| Crystal | Symmetry | Case | Theory | Remark | Result |
|---|---|---|---|---|---|
| GaN | - | complex formed by a N interstitial and a N interstitial, charge +2, Cs symmetry, atom: the other of the defect's two N, with 2 N and 1 Ga as neighbours | r2SCAN | the defect has a further local mode, which wasn't calculated | Einstein frequency along the stiffest axis (all other atoms fixed) 1156 1/cm; Einstein-oscillator wavenumber ν̃_E for one atom vibrating along its second-stiffest axis in an otherwise rigid lattice 997 1/cm; Einstein-oscillator wavenumber ν̃_E for one atom vibrating along its axis of smallest force constant in an otherwise rigid lattice 412 1/cm |
| 4H-CSi | No. 186 | complex formed by substitutional O on the C site and substitutional P on the C site, 4H polytype, charge +1, C1 symmetry, atom: the defect's O, with 2 Si as neighbours | PBEsol at r2SCAN's lattice | - | Einstein frequency along the stiffest axis (all other atoms fixed) 745 1/cm |
| beta-Ga2O3 | C2/m | N on O's site next to N on O's site, charge 0, at a 3-fold site of O, C2h symmetry, atom: one of the defect's two N, with 1 N and 3 Ga as neighbours | r2SCAN | - | Einstein frequency along the stiffest axis (all other atoms fixed) 668 1/cm; Einstein-oscillator wavenumber ν̃_E for one atom vibrating along its second-stiffest axis in an otherwise rigid lattice 666 1/cm; Einstein-oscillator wavenumber ν̃_E for one atom vibrating along its axis of smallest force constant in an otherwise rigid lattice 625 1/cm |
| α-quartz O2Si | - | complex formed by substitutional F on the O site and substitutional F on the O site, charge 0, C1 symmetry, atom: the defect's F with the shorter distance to its nearest Si, with 1 Si as neighbours | r2SCAN | the structure may be metastable in r2SCAN | Einstein frequency along the stiffest axis (all other atoms fixed) 748 1/cm; Einstein-oscillator wavenumber ν̃_E for one atom vibrating along its second-stiffest axis in an otherwise rigid lattice 281 1/cm; Einstein-oscillator wavenumber ν̃_E for one atom vibrating along its axis of smallest force constant in an otherwise rigid lattice 216 1/cm |
| beta-N4Si3 | No. 176 | complex formed by substitutional B on the Si site and substitutional O on the N site, charge 0, Cs symmetry, atom: the defect's B, with 3 N as neighbours | r2SCAN | - | Einstein frequency along the stiffest axis (all other atoms fixed) 958 1/cm; Einstein-oscillator wavenumber ν̃_E for one atom vibrating along its second-stiffest axis in an otherwise rigid lattice 906 1/cm; Einstein-oscillator wavenumber ν̃_E for one atom vibrating along its axis of smallest force constant in an otherwise rigid lattice 570 1/cm |
| AsGa | - | complex formed by substitutional S on the As site and substitutional Si on the As site, charge 0, Cs symmetry, atom: the defect's S, with 4 Ga as neighbours | r2SCAN | - | Einstein frequency along the stiffest axis (all other atoms fixed) 244 1/cm; Einstein-oscillator wavenumber ν̃_E for one atom vibrating along its second-stiffest axis in an otherwise rigid lattice 237 1/cm; Einstein-oscillator wavenumber ν̃_E for one atom vibrating along its axis of smallest force constant in an otherwise rigid lattice 224 1/cm |
| Si | - | complex formed by an Au substitutional and a Si interstitial, charge -1, C3v symmetry, atom: the defect's Si, with 1 Au and 9 Si as neighbours | HSE06 at r2SCAN's lattice | - | Einstein wavenumber ν̃_E in the stiffest direction with the remaining atoms held fixed (supercell of 64 sites, one k-point) 389 1/cm |
| wurtzite AlN | P63mc | O on N's site next to a vacancy of Al, charge -2, Cs symmetry, atom: the defect's O, with 3 Al as neighbours | HSE06 at r2SCAN's lattice | - | Einstein frequency along the stiffest axis (all other atoms fixed) 625 1/cm |
| OZn | - | substitutional F on the O site, charge +1, C3v symmetry, atom: the defect's F, with 4 Zn as neighbours | HSE06 at r2SCAN's lattice | - | Einstein frequency along the stiffest axis (all other atoms fixed) 253 1/cm |
| GaInO4Zn | No. 10 | complex formed by substitutional N on the O site and substitutional W on the In site, Ga and Zn ordered in rows, charge +2, Cs symmetry, atom: the defect's N, with 1 W, 1 Ga and 2 In as neighbours | r2SCAN | - | Einstein frequency along the stiffest axis (all other atoms fixed) 870 1/cm; Einstein-oscillator wavenumber ν̃_E for one atom vibrating along its second-stiffest axis in an otherwise rigid lattice 411 1/cm; Einstein-oscillator wavenumber ν̃_E for one atom vibrating along its axis of smallest force constant in an otherwise rigid lattice 377 1/cm |
| θ-Al2O3 | No. 12 | complex formed by substitutional F on the O site and interstitial H, charge 0, at a 3-fold site of O, C1 symmetry, atom: the defect's H, with 2 Al as neighbours | r2SCAN | - | Einstein frequency along the stiffest axis (all other atoms fixed) 1983 1/cm; Einstein-oscillator wavenumber ν̃_E for one atom vibrating along its second-stiffest axis in an otherwise rigid lattice 1677 1/cm; Einstein-oscillator wavenumber ν̃_E for one atom vibrating along its axis of smallest force constant in an otherwise rigid lattice 1180 1/cm |
| BN | No. 216 | complex formed by substitutional Si on the B site and a B vacancy, charge -1, Cs symmetry, atom: the defect's Si, with 4 N as neighbours | r2SCAN | a nearby empty level may soften the modes too much | Einstein frequency along the stiffest axis (all other atoms fixed) 766 1/cm; Einstein-oscillator wavenumber ν̃_E for one atom vibrating along its second-stiffest axis in an otherwise rigid lattice 676 1/cm; Einstein-oscillator wavenumber ν̃_E for one atom vibrating along its axis of smallest force constant in an otherwise rigid lattice 596 1/cm |